First-principles data

Crystal  Symmetry  System  Theory  Remark  e²qQ/h of ⁹⁹Tc [MHz]  η
zinc-blende SiGe  #216  Tc at the Si position (TcSi), an ordered alloy, charge 0, spin 1/2, about D2d symmetry, nucleus: Tc with 4 Ge at 2.42 to 2.43 Å, part of the defect and with the most spin  HSE06  not checked against measurements  -37.3  0.00